Calculated properties

(101)-oriented α-cristobalite SiO₂ with a single-silanol surface concentration of 4.9 × 10¹⁴ cm⁻², O atom (in C3H9O3Si; bonded to 2 O) of the adsorbed product of the step O-SiMe3* + O3 → O-SiMe2(CH2-OOOH)* (earlier: SiMe3(NMe2) binds at O-H and loses NMe2 as HNMe2), θ = 0.61 nm⁻²
functional: r2SCAN on r2SCAN+rVV10 geometries
remark: the product may have lower forms; less sure, as electrons probably drifted into a level that the hole pulls down
Bader charge of O (with the core hole, counting its charge): 0.03 e
adsorbate's gain of Bader electrons with the core hole (which overstates the charge transfer): 0.09

the reactant complex of the gas-phase reaction Ru(dmbd)(CO)2 + Si(OH)(NH2)3 → RuH(OSi(NH2)3)(dmbd)(CO)2, singlet; second reactant: a molecular model of a silanol on nitride; surface modeled: silicon nitride; dmbd: 2,3-dimethylbutadiene
functional: ωB97X-D3(BJ)
entropy at 298 K and 1 bar relative to the separated reactants: -209.3 J/(mol K)
Ru-N distance (additional bond between the two reactants): 2.25 Å
Ru-N Mayer bond order (additional bond between the two reactants): 0.39
total Hirshfeld charge on the first reactant's atoms: -0.12 e

niobium silicide Nb₃Si [I-4], r2SCAN-relaxed structure
functional: r2SCAN + spin-orbit coupling + Boltzmann transport with a constant relaxation time
remark: the same calculation in r2SCAN missed its lab check on Hall coefficients for a constant mean free path; a component's sign depends on the scattering that is assumed
ordinary weak-field Hall coefficient at 295 K (negative if electron-like) (field along a): -2.23 ×10⁻¹⁰ m³/C
ordinary weak-field Hall coefficient at 295 K (negative if electron-like) (field along c): 6.24 ×10⁻¹⁰ m³/C
ordinary weak-field Hall coefficient at 295 K (negative if electron-like) (averaged over directions): 0.590 ×10⁻¹⁰ m³/C

amorphous In-Zn-O with In:Zn = 1:3, In atom (neighbours O at 2.10, 2.13, 2.16, 2.20, 2.21 and 2.30 Å; nearest metal Zn at 2.94 Å; 3.99 Å from the defect) at interstitial H (charge 0; as H on metal; nearest metals Zn at 1.6 Å, Zn at 1.7 Å, Zn at 2.8 Å, In at 2.9 Å and Zn at 3.4 Å)
functional: LAK on r2SCAN geometries
remark: a learned potential made the glass; the structure isn't a minimum in HSE06; the isotropic part lacks core polarization; this form is never the stable one in HSE06
isotropic ¹¹⁵In hyperfine coupling: -60.1 MHz
principal ¹¹⁵In hyperfine value (smallest in size): -58.9 MHz
principal ¹¹⁵In hyperfine value (middle in size): -59.9 MHz
principal ¹¹⁵In hyperfine value (largest in size): -61.4 MHz

added Cu atom in a-ZrO₂, average of the lowest-energy sites of the cells
functional: PBEsol on r2SCAN geometries
remark: not checked against measurements; a learned potential made the glass
transition level above valence band (+2/+1): 1.21 eV

gaseous CaBr2, name: calcium dibromide
functional: binary-encounter-Bethe (BEB) theory on Hartree-Fock orbitals with an ωB97M-V threshold
remark: not checked against measurements
peak total electron-impact ionization cross section: 12.2 Å²
electron energy at the peak of the ionization cross section: 54 eV

an isolated pair of neutral In and Hg atoms, lowest electronic state found, relative to the separate atoms
functional: scalar-relativistic PBE0
remark: not checked against measurements
interaction energy (0.4 Å apart): 8557.5 eV
interaction energy (0.45 Å apart): 5973.5 eV
interaction energy (0.5 Å apart): 4315.8 eV
interaction energy (0.6 Å apart): 2416.4 eV
interaction energy (0.7 Å apart): 1398.6 eV
interaction energy (0.8 Å apart): 832.5 eV

neutral He atom interacting with a neutral Lu atom in vacuum, lowest electronic state found, unrestricted calculation
functional: scalar-relativistic r2SCAN
expectation value of S² (1.4 Å apart): 0.87
expectation value of S² (1.5 Å apart): 0.88
expectation value of S² (1.6 Å apart): 0.89
expectation value of S² (1.8 Å apart): 0.90
expectation value of S² (2 Å apart): 0.91
expectation value of S² (2.2 Å apart): 0.91

t-phase HfO₂ (P42/nmc) with 12.5% Fe (cation-site basis) and 3.12% compensating O vacancies (O-site basis), zero pressure, one Hf₂₈Fe₄O₆₂ SQS
functional: DFT (r2SCAN)
remark: not checked against measurements; the tetragonal cell is distorted, and is tetragonal only on average
mean optical permittivity: 4.89

zircon-type ZrSiO₄, K substitutional on Zr
functional: DFT (r2SCAN)
remark: this charge state isn't settled
distance from the K atom to its nearest neighbour, O (charge -1): 2.28 Å
displacement of the K atom from the lattice site (charge -1): 0.19 Å
distance from the K atom to its nearest neighbour, O (charge -2): 2.32 Å
displacement of the K atom from the lattice site (charge -2): 0.02 Å
distance from the K atom to its nearest neighbour, O (charge -3): 2.33 Å
displacement of the K atom from the lattice site (charge -3): 0.00 Å

InP (indium phosphide), H at an interstitial site, spin magnetic moments of 1 and 0 μB in charge states 0 and -1, respectively, metastable in charge state 0
functional: HSE06 + one-dimensional multiphonon theory
remark: one charge is never the lowest (negative U); such values missed their lab check badly, and real capture can be far faster
direct multiphonon capture cross-section at 300 K (electron capture at charge 0): 1.9e-15 cm²
direct multiphonon capture cross-section at 150 K (electron capture at charge 0): 2.8e-16 cm²
direct multiphonon capture cross-section at 450 K (electron capture at charge 0): 4.2e-15 cm²
direct multiphonon capture coefficient at 300 K (electron capture at charge 0): 7.7e-08 cm³/s
activation energy of the capture cross-section near 300 K (electron capture at charge 0): 0.06 eV

adsorbate-free Ru(0001), N atom (bonded to 2 C and Hf, and to Ru of the surface; one of 3 alike) of intact adsorbed HfCp(NMe2)3, θ = 0.99 nm⁻²
functional: r2SCAN+rVV10
bond length N-C: 1.46 Å
bond length N-Hf: 2.17 Å
bond length N-Ru (to the surface): 2.20 Å
height above the adsorbate-free surface's top heavy atom: 2.3 Å